Simulation summary

When monoclinic Cl2 Nb1 O1 (C2/m) is calculated with DD-r2SCANH with spin-orbit coupling, the excess of the least direct gap over the band gap by DD-r2SCANH is 0.11 eV. When orthorhombic Mo1 Na2 O4 (Cmcm) is calculated with DD-r2SCANH with spin-orbit coupling, the excess of the least direct gap over the band gap by DD-r2SCANH is 0.09 eV.